Simulation summary

* In7As5Te3 (space group Cm): r2SCAN+rVV10 bulk modulus 44 GPa
* ZnRb4Te5 (space group C2/c, No. 15): r2SCAN+rVV10 ρ 4.50 g/cc, E_coh 2.68 eV atom⁻¹
* CuBe3AlO5 (space group R3m), (11-20) surface: PBEsol surface energy 1.51 J m-2
* AlScSe3 (space group C2/m, No. 12): r2SCAN bulk modulus 61 GPa
* NiMn3O8·4H2O (space group P-1, No. 2): r2SCAN+rVV10 maximum local magnetic moment 2.49 μ_B, μ_0M_s 0.00 T, lowest energy among non-FM spin configurations, referenced to FM -15 meV per magnetic atom
* Mo2Se3S (space group R3m, No. 160): HSE06 computed VBM–CBM gap 1.54 eV
* Tm6Ta5C11 (space group R-3m): r2SCAN volume 12.9 Å3/atom
* KCuZrS3 (space group Cmcm), (011) surface: r2SCAN surface energy 0.47 J m-2
* Al3CoO6 (space group R3, No. 146): r2SCAN+U magnetic moment 0.00 μB per atom
* W2Sc3Si4 (space group P41212, No. 92): r2SCAN modulus of elasticity in shear 110 GPa, E-modulus 268 GPa
* Ir6Ag4O19 (space group I23, No. 197): r2SCAN ρ 8.21 g/cc, formation energy with respect to competing phases 107 meV/atom, E_coh 4.28 eV atom⁻¹, density of states at the Fermi level 0.67 per eV per atom
* Pd6CsTe2 (space group P4/mmm, No. 123): r2SCAN ρ 8.37 g/cc, formation energy with respect to competing phases 62 meV/atom, E_coh 3.67 eV atom⁻¹, density of states at the Fermi level 0.78 per eV per atom